orthorhombic Sc3RuIr2P3 (Amm2), As dopant on a P site (next to 4 Ir, 2 Ru and 3 Sc), 8.33% As substitution by GGA-PBEsol => cell parameter a 3.817 Å, b 11.01 Å, lattice parameter c 6.355 Å, avg. dopant–NN distance (9 neighbors) 2.602 Å, change in average atomic volume 0.802 %
Suzuki phase Na6MnCl8, Mg dopant on a Na site, 16.7% Mg substitution by GGA-PBE => cell parameter a 11.23 Å, avg. dopant–NN distance (6 neighbors) 2.609 Å, change in average atomic volume -2.400 %
tetragonal Hf2ZrCN2 (I4mm) by r²SCAN => cell parameter a 3.232 Å, lattice parameter c 13.79 Å, density ρ 11.26 g/cm3, mean NN distance 2.267 Å, shortest interatomic distance 2.230 Å
LaRu2P2 (I4/mmm), Se substituting for P, 1 in 10 by r²SCAN => cell parameter a 4.030 Å, lattice parameter c 11.06 Å, avg. dopant–NN distance (4 neighbors) 2.456 Å, change in average atomic volume 1.153 %
tetragonal ordered Ta0.5Nb0.5 (P4/nmm) by GGA-PBE => cell parameter a 3.313 Å, lattice parameter c 13.26 Å
monoclinic ordered PtGe0.25Si0.75 (Pm) by GGA-PBEsol => cell parameter a 5.622 Å, b 3.619 Å, lattice parameter c 5.966 Å, density ρ 12.82 g/cm3, mean NN distance 2.428 Å, cell angle beta (conventional cell) 90.18 degrees
tetragonal Ba2ZnTeO6 (I4/mmm) by GGA-PBEsol => cell parameter a 5.758 Å, lattice parameter c 8.142 Å
fluorite-type LuH2 (Fm-3m) by GGA-PBE => cell parameter a 5.017 Å, density ρ 9.310 g/cm3, mean NN distance 2.172 Å, shortest interatomic distance 2.172 Å [lab value: a = 5.033 Å (fluorite type), density = 9.22 g/cm³ (fluorite)]
trigonal CaZn2Sb2 (P-3m1), Al dopant on a Zn site, 1 out of 12 by GGA-PBE => cell parameter a 4.524 Å, lattice parameter c 7.415 Å, avg. dopant–NN distance (4 neighbors) 2.727 Å, change in average atomic volume 0.419 %
hexagonal CaCu5 (P6/mmm), Zr dopant on a Ca site, 1 out of 6 by GGA-PBEsol => cell parameter a 4.973 Å, lattice parameter c 4.018 Å, avg. dopant–NN distance (18 neighbors) 3.041 Å, change in average atomic volume -1.317 %
Sr2TiTaO6 (P4/mmm) by r²SCAN => cell parameter a 3.983 Å, lattice parameter c 7.975 Å
MoSe2, nanosheet by GGA-PBEsol => cell parameter a 3.267 Å, thickness d from the bottommost to the topmost atom 3.329 Å
ordered VCl1.5Br1.5, nanosheet by r²SCAN (remark: doubtful: the cell's symmetry or starting geometry may have kept it from a lower structure) => cell parameter a 6.383 Å
TiPdSi2 (Pmn21) by GGA-PBE => cell parameter a 3.916 Å, b 5.865 Å, lattice parameter c 5.083 Å, density ρ 5.987 g/cm3, mean NN distance 2.549 Å, shortest interatomic distance 2.527 Å
monoclinic WSeS (C2/m), P dopant on a S site (site 1 of 2), 1 out of 8 by PBE+D3(BJ) => cell parameter a 25.24 Å, b 3.229 Å, lattice parameter c 5.578 Å, avg. dopant–NN distance (3 neighbors) 2.410 Å, change in average atomic volume -0.738 %
TiPt3SSe7 (P3m1) by PBE+D3(BJ) => cell parameter a 3.698 Å, lattice parameter c 20.40 Å
rhombohedral ordered MgTe0.25Se0.75 (R3m), at a (0001) biaxial strain of -3%, indices referred to the ordered structure's axes by GGA-PBE => cell parameter a 4.197 Å, lattice parameter c 43.46 Å
tetragonal BaTiO3 (P4mm) by GGA-PBEsol => cell parameter a 3.967 Å, lattice parameter c 4.070 Å, density ρ 6.045 g/cm3, mean NN distance 2.089 Å, average distance from Ba to its 8 nearest neighbors 2.798 Å [lab value: a = 3.99, c = 4.03 Å (tetragonal perovskite), density = 5.9 g/cm³ (single crystal, given as specific gravity)]
monoclinic NaZrAl4 (Pm), In dopant on an Al site (site 1 of 4), 1 out of 16 by GGA-PBEsol => cell parameter a 5.127 Å, b 2.990 Å, lattice parameter c 7.756 Å, avg. dopant–NN distance (12 neighbors) 3.078 Å, change in average atomic volume 1.782 %
monoclinic Cu2ZnSnSSe3 (Cm), Br dopant on a Se site (site 1 of 2), 1 out of 12 by GGA-PBEsol => cell parameter a 7.987 Å, b 7.957 Å, lattice parameter c 6.847 Å, avg. dopant–NN distance (4 neighbors) 2.692 Å, change in average atomic volume 1.514 %
NbTaC2 (P4/mmm) by GGA-PBE => cell parameter a 3.168 Å, lattice parameter c 4.481 Å
cubic ZnPb (Pm-3m) by GGA-PBE => cell parameter a 3.660 Å, density ρ 9.231 g/cm3, mean NN distance 3.170 Å, shortest interatomic distance 3.170 Å
orthorhombic ordered TaW0.5Mo0.5S4 (Pmm2) by r²SCAN+D3(BJ) => cell parameter a 3.254 Å, b 12.21 Å, lattice parameter c 5.646 Å
orthorhombic HfZrCN (Pmn21) by GGA-PBE => cell parameter a 3.221 Å, b 5.535 Å, lattice parameter c 5.572 Å, density ρ 9.888 g/cm3, mean NN distance 2.296 Å, shortest interatomic distance 2.287 Å
SiO2, (100) film, about 8 Å thick by GGA-PBE => cell parameter a 5.074 Å, b 7.074 Å, mean NN distance 1.638 Å, thickness d from the bottommost to the topmost atom 4.627 Å
trigonal SbNbS4 (P3m1), Zr dopant on a Nb site, 1 out of 4 by PBE+D3(BJ) => cell parameter a 3.534 Å, lattice parameter c 11.71 Å, avg. dopant–NN distance (6 neighbors) 2.565 Å, change in average atomic volume 1.909 %
monoclinic Si6Ge5C (Cm) by r²SCAN => cell parameter a 6.526 Å, b 11.34 Å, lattice parameter c 6.523 Å, cell angle beta (conventional cell) 109.2 degrees
orthorhombic BiSeI (Pnma), S dopant on an I site, 1 out of 8 by r²SCAN+D3(BJ) => cell parameter a 8.792 Å, b 4.216 Å, lattice parameter c 10.60 Å, avg. dopant–NN distance (2 neighbors) 2.786 Å, change in average atomic volume -1.446 %
trigonal TiMoSeTe3 (P3m1), P dopant on a Te site (site 1 of 3), 1 out of 12 by rev-vdW-DF2 => cell parameter a 3.504 Å, lattice parameter c 13.74 Å, avg. dopant–NN distance (3 neighbors) 2.400 Å, change in average atomic volume -1.576 %
monoclinic ordered Cd0.2Zn0.8Te (Cm) by GGA-PBEsol => cell parameter a 7.525 Å, b 4.345 Å, lattice parameter c 18.00 Å
tetragonal PtPdSi2 (P4mm), Ge dopant on a Si site (next to 4 Pd and 2 Pt), 1 out of 16 by GGA-PBE => cell parameter a 3.431 Å, lattice parameter c 5.009 Å, avg. dopant–NN distance (6 neighbors) 2.597 Å, change in average atomic volume 0.706 %
WIrO4 (P21/c) by GGA-PBEsol => cell parameter a 5.570 Å, b 4.617 Å, lattice parameter c 5.605 Å, density ρ 10.99 g/cm3, mean NN distance 1.964 Å, cell angle beta (conventional cell) 112.6 degrees